Simulation summary

Formula & System & Functional & Remark & Harmonic wave number of the lowest-energy mode in the band [1/cm] & Maximum harmonic wavenumber among the band's modes [1/cm] \\
\hline
α-cristobalite SiO2(101) with 4.9 single silanols per nm² & band of the antisymmetric deformation of CH3 bonded to N (12 modes per cell) at the reacting site after the step Zr-O-H* + Hf(NMe2)4 → Zr-O-Hf(NMe2)3* + HNMe2 (earlier: ZrCl4 binds at O-H and loses Cl as HCl, then H2O replaces the grafted group's Cl with OH, releasing HCl (three times)), 1.6 nm² cell & r2SCAN+rVV10 & such values missed their lab check in r2SCAN+rVV10; the product may have lower forms & 1442 & 1512 \\
(2×1)-reconstructed Si(100) surface with each dimer atom capped by a single H & band of the bend of SiH bonded to three Si (2 modes per cell) at the reacting site before the step Si-H* + B2H6 → Si-B2H5* + H2, 1.2 nm² surface cell & r2SCAN+rVV10 & - & 613 & 621 \\